DFT results

Ga2SnO4Cl2 (C2/m, #12) / r²SCAN+rVV10 / effective mass of electrons 0.41 m_e
BaAl2O(BO3)2 (R32, #155) / r²SCAN+rVV10 / effective mass of electrons 0.55 m_e
K2CdI2F2 (I4/mmm, #139) / DFT (r2SCAN) / effective mass of electrons 0.46 m_e
BiAsO4 (I41/a) / r²SCAN+D4 / effective mass of electrons 0.60 m_e
Bi(IO3)2Cl (P-3, #147) / DFT (r2SCAN) / effective mass of electrons 0.88 m_e
Cs2NaTlF6 (Fm-3m) / DFT (r2SCAN) / effective mass of electrons 0.85 m_e
CdTh(AsO4)2 (I-4m2, #119) / r²SCAN+rVV10 / effective mass of electrons 0.41 m_e
TlAlF6 (R-3) / r²SCAN+rVV10 / effective mass of electrons 0.71 m_e
hexagonal InGaO3 / r²SCAN+rVV10 / effective mass of electrons 0.23 m_e
TiO2 (P42/nmc) / r²SCAN+rVV10 / effective mass of electrons 0.86 m_e; vs expt.: TiO2 (anatase, I41/amd): electron mass = 1 m_e (single crystal)
vacancy-ordered double perovskite K2TiCl6 / r²SCAN+rVV10 / effective mass of electrons 3.02 m_e
SrCd2Br6 (P-31m, #162) / DFT (r2SCAN) / effective mass of electrons 0.37 m_e
BiInF8 (P6222, #180) / r²SCAN+rVV10 / effective mass of electrons 0.85 m_e
PbAs2O6 (P-31m) / DFT (r2SCAN) / effective mass of electrons 0.40 m_e
BeGa2I4 (P21, #4) / r²SCAN+rVV10 / effective mass of electrons 0.53 m_e
LiGaSnO4 (P4122, #91) / r²SCAN+rVV10 / effective mass of electrons 0.33 m_e
Pb3Cu2Si2S8 (C2, #5) / r²SCAN+rVV10 / effective mass of electrons 0.72 m_e
PbHgF6 (R-3) / r²SCAN+rVV10 / effective mass of electrons 0.51 m_e
Pb2Zn(BO3)2 (R-3, #148) / DFT (r2SCAN) / effective mass of electrons 1.09 m_e
brannerite-type ThTi2O6 / r²SCAN+rVV10 / effective mass of electrons 2.21 m_e
HgZn2F6 (P-31m, #162) / r²SCAN+rVV10 / effective mass of electrons 0.45 m_e
BaBiO2I (Cmcm, #63) / DFT (r2SCAN) / effective mass of electrons 0.61 m_e